Simulation summary

1. oxygen vacancy with incorporated sulfur near the interface between amorphous Al₂O₃ and the amorphous InGaZnO₄ beneath it, 2.0 angstroms inside the Al₂O₃ (amorphous) from interface 1: DFT-HSE06 (remark: one site in one model; a metastable level; this method missed its lab check) +1/0 trap level above the valence band edge of amorphous InGaZnO₄ 1.17 eV
2. oxygen-vacancy–nitrogen complex near the amorphous SiO₂/amorphous InGaZnO₄ interface (model no. 2), 1.2 angstroms inside the InGaZnO₄ (amorphous) from interface 1: HISS (remark: one site in one model; a metastable level in HSE06; an unsure charge correction; the same calculation in HSE06 missed its lab check) +3/+2 trap level above the valence band edge of amorphous InGaZnO₄ 1.62 eV